First-principles data

GW (G0W0 from PBE) gives rhombohedral AlInO$_{3}$ in R3c, No. 161 (under uniaxial strain of -4.5% in the [11-20] direction) a calculated band gap of 4.4 eV. HSE06@PBE gives InGaAl2O6 in Cm (+3% biaxial strain in the (010) plane) a calculated band gap of 4.1 eV.